Cu3Au (111) deposited on TeO2 (101)
functional: r²SCAN+rVV10 with HSE06 band edges
electron barrier: 1.52 eV

I4/mmm TiAl3(101) on I-42d CuInTe2(110)
functional: r²SCAN+rVV10 with HSE06 band edges
remark: this method failed a lab check: a barrier's change between two metals on one substrate
electron barrier: 0.24 eV
hole barrier: 0.59 eV

Pt2Si (100) (I4/mmm)/SrAs (10-10) (P-62m) contact
functional: r²SCAN+rVV10 with HSE06 band edges
remark: this method failed a lab check: a barrier's change between two metals on one substrate
electron barrier: 0.07 eV
hole barrier: 0.51 eV

monolayer WSi2N4 supported on PdTe2
functional: r²SCAN+rVV10 with HSE06 band edges
remark: this method failed a lab check: a barrier's change between two contacts, against spectra
electron barrier: 1.722 eV
hole barrier: 0.972 eV